{"compound": "R-3m KYS2(10-11) on I-42d CuGaS2(110)", "method": "r²SCAN+rVV10 with HSE06 band edges", "valence-band edge of KYS2 above that of CuGaS2 [eV]": -0.468, "conduction-band edge of KYS2 above that of CuGaS2 [eV]": 0.600}
{"compound": "triclinic HfZrO4(001) [baddeleyite (001)] on top of cubic SrO(100)", "method": "r²SCAN+rVV10 with HSE06 band edges", "valence-band edge of HfZrO4 above that of SrO [eV]": -0.505, "conduction-band edge of HfZrO4 above that of SrO [eV]": 0.0881}
{"compound": "trigonal Ac2O3(0001) on top of SiO2(001) [I-42d]", "method": "r²SCAN+rVV10", "shortest interatomic distance across the interface [Å]": 1.60, "interface dipole barrier [eV]": -3.89}
{"compound": "orthorhombic BaGeO3(001) on top of hexagonal MoS2(0001)", "method": "r²SCAN+rVV10", "work of separation [J/m²]": 0.344, "shortest interatomic distance across the interface [Å]": 2.91, "interface dipole barrier [eV]": -0.478}